Calculated properties

| formula | space group | case | experiment | method | result |
|---|---|---|---|---|---|
| AlSb | F-43m | - | density 4.28 g/cm³, a = 6.136 Å (sphalerite, 298 K) | DFT-PBEsol | crystal density 4.232 g/cm³; ⟨d$_{NN}$⟩ 2.666 Å; unit-cell parameter a 6.157 Å; average Al-site bond length (4 nearest neighbors) 2.666 Å |
| LiMn$_{2}$S$_{4}$ | Fd$\bar{3}$m, No. 227 | uniaxially strained by -0.75% along [110] | - | DFT-PBE | crystal density 3.414 g/cm³; ⟨d$_{NN}$⟩ 2.341 Å; distance from sulfur to the closest atom in its first coordination shell 2.338 Å; d$_{max}$ from S to its first coordination shell 2.349 Å; mean transverse normal strain 0.210 % |
| Hf$_{3}$NbO$_{8}$ | Pmm2, No. 25 | - | - | DFT-PBE | crystal density 9.405 g/cm³; ⟨d$_{NN}$⟩ 2.050 Å; unit-cell parameter a 3.586 Å; lattice constant b 7.163 Å; cell length c 5.199 Å; average Nb-site bond length (4 nearest neighbors) 2.033 Å |
| AgVO$_{3}$ | Fd$\bar{3}$m, No. 227 | - | AgVO3 (orthorhombic): density 5200 kg/m³ | DFT-r2SCAN | crystal density 5.729 g/cm³; ⟨d$_{NN}$⟩ 1.990 Å; unit-cell parameter a 9.862 Å; average V-site bond length (6 nearest neighbors) 1.856 Å |
| LuYCo$_{4}$ | F$\bar{4}$3m, No. 216 | uniaxially strained by -1% along [110] | - | DFT-PBE | crystal density 9.236 g/cm³; ⟨d$_{NN}$⟩ 2.640 Å; distance from yttrium to the closest atom in its first coordination shell 2.931 Å; d$_{max}$ from Y to its first coordination shell 3.085 Å; mean transverse normal strain 0.393 % |
| PtPdSTe | R3m, No. 160 | - | - | rev-vdW-DF2 | crystal density 9.361 g/cm³; ⟨d$_{NN}$⟩ 2.477 Å; unit-cell parameter a 3.721 Å; cell length c 20.46 Å; average Pd-site bond length (7 nearest neighbors) 2.703 Å |
| WC-type VC | - | - | VC (cubic, Fm-3m): density 5.649 g/cm³ | DFT-PBEsol | crystal density 5.741 g/cm³; ⟨d$_{NN}$⟩ 2.098 Å; unit-cell parameter a 2.812 Å; cell length c 2.659 Å; average V-site bond length (6 nearest neighbors) 2.098 Å |
| zinc-blende HgSe | F$\bar{4}$3m, No. 216 | - | density 8.24 g/cm³ (zincblende, calculated from unit cell), a = 6.07 Å (zinc blende, 300 K) | DFT-r2SCAN | crystal density 7.817 g/cm³; ⟨d$_{NN}$⟩ 2.682 Å; unit-cell parameter a 6.193 Å; average Se-site bond length (4 nearest neighbors) 2.682 Å |
| InAlAsSb | Pmm2, No. 25 | - | - | DFT-PBE | crystal density 4.737 g/cm³; ⟨d$_{NN}$⟩ 2.617 Å; unit-cell parameter a 4.349 Å; lattice constant b 4.399 Å; cell length c 6.202 Å; average In-site bond length (4 nearest neighbors) 2.755 Å |
| WCrP$_{4}$ | Cm, No. 8 | - | - | DFT-PBE | crystal density 7.142 g/cm³; ⟨d$_{NN}$⟩ 2.256 Å; unit-cell parameter a 11.01 Å; lattice constant b 3.089 Å; cell length c 4.919 Å; lattice angle β of the conventional cell 90.01 degrees |
| Mg$_{3}$CdF$_{8}$ | Cmcm, No. 63 | - | - | DFT-PBEsol | crystal density 3.894 g/cm³; ⟨d$_{NN}$⟩ 2.006 Å; unit-cell parameter a 6.358 Å; lattice constant b 13.53 Å; cell length c 6.687 Å |
| Sn4Se3S | Pm-3m | - | - | DFT-PBE | crystal density 5.706 g/cm³; ⟨d$_{NN}$⟩ 3.002 Å; unit-cell parameter a 6.004 Å; average Sn-site bond length (6 nearest neighbors) 3.002 Å |
| vacancy-ordered double perovskite Cs2SnCl6 | Fm-3m | - | a = 10.37 Å (K2PtCl6 type (J1_1)) | DFT-PBE | crystal density 3.227 g/cm³; ⟨d$_{NN}$⟩ 2.768 Å; unit-cell parameter a 10.71 Å; Cl-site bond distance averaged over the first neighbor shell 2.475 Å |
| HfZr$_{3}$Se$_{8}$ | Amm2, No. 38 | - | - | DFT-PBE | crystal density 6.204 g/cm³; ⟨d$_{NN}$⟩ 2.689 Å; unit-cell parameter a 4.650 Å; lattice constant b 9.264 Å; cell length c 13.47 Å; average Se-site bond length (2 nearest neighbors) 2.692 Å |
| wurtzite BeS | P6$_{3}$mc, No. 186 | - | BeS (ZnS type, F-43m): density 2.36 g/cm³ | DFT-PBE | crystal density 2.349 g/cm³; ⟨d$_{NN}$⟩ 2.110 Å; unit-cell parameter a 3.439 Å; cell length c 5.667 Å; average S-site bond length (4 nearest neighbors) 2.113 Å |
| B2 RbBr | - | - | RbBr (face-centred cubic, Fm-3m): density 3.35 g/cm³ | DFT-r2SCAN | crystal density 3.902 g/cm³; ⟨d$_{NN}$⟩ 3.575 Å; unit-cell parameter a 4.128 Å; average Rb-site bond length (8 nearest neighbors) 3.575 Å |